DFT results

* cubic intermetallic Mg₂LaAg in F4̄3m, Au_{Mg} defect (next to 4 Ag and 4 Mg), site fraction 1/16: r2SCAN-L (remark: doubtful: it includes the strain energy of another functional's geometry) energy of substitution -0.3 eV